DFT results

We ran HSE06 on Na$_3$O$_6$Sr$_2$Ta (space group Fddd, orthorhombic) and found that its computed smallest direct gap is 5.45 eV and its bandgap calculated with spin–orbit coupling (SOC) is 5.41 eV.